[rev-vdW-DF2//r²SCAN+rVV10] amorphous HfO2 with 6.7 OH/nm², reaction [C5H7O2]* + HfCpCl3 → Cl* + [C5H7O2]Hf(C5H5)Cl2* (HfCpCl3 = trichloro(cyclopentadienyl)hafnium) at a full inhibitor layer of acetylacetone (enol) (bound by Hacac + OH* → C5H7O2* + H2O; 3.3 per nm²), less one molecule per cell,, 1.19 nm² cell (remark: not checked against measurements; in the adsorbed product the ligand only bridges to the surface; one patch of a glass that a learned potential made): reaction energy from the separated reactants to the adsorbed products = -0.28 eV